- MnP2 (P6/mmm, No. 191): HSE06 (remark: not the ground state) density of states within about 0.4 eV of the Fermi level 0.424 states/eV per atom, highest zone-centre vibration of the computed cell 239.7 cm⁻¹, largest spin moment on one atom 4.399 μB
- Pd3PtAl8 (Pm-3m, No. 221): HSE06 (remark: doubtful) density of states within about 0.4 eV of the Fermi level 0.343 states/eV per atom